DFT results

PET-OMAD-S (machine-learned potential) run on cubic PtCu (Pm-3m, #221), at 12 GPa finished: atomic volume = 13 Å^3/atom
DFT (LDA) run on YScNi2Ga10 (Pmmm) finished: lattice constant a = 4.107 Å, cell length b = 6.543 Å, lattice constant c = 8.217 Å, ρ = 7.134 g cm⁻³, mean NN distance = 2.528 Å
DFT-PBEsol run on trigonal CdHgZn6S8 (P3m1, #156), +6.75% shear strain between [11-20] and [1-100] finished: m_e* = 0.15 m_0
DFT-r2SCAN run on trigonal WMo2N3 (P-3m1, #164) finished: ρ = 11.51 g cm⁻³, mean NN distance = 2.172 Å, lattice constant a = 2.849 Å, lattice constant c = 17.16 Å